formula & symmetry & system & theory & result \\
\hline
CdSnCl6 & R-3 & (10-10) surface, 9.0 Å film & r²SCAN & ionization energy 7.75 eV \\
Ti$_2$MgCaO$_6$ & R3, #146 & gallium-for-magnesium substitution, site fraction 1/4 & PET-OMat-S (machine-learned potential) & substitution energy 2.71 eV \\
LaCsTe$_2$ & R3m, #160 & (11$\bar{2}$0) facet, film thickness 11.7 Å & PBEsol+D3(BJ) & electron affinity 2.46 eV \\
Zr2N & P-3m1 & - & GGA-PBEsol & density of states within about 0.4 eV of the Fermi level 0.801 states/eV per atom \\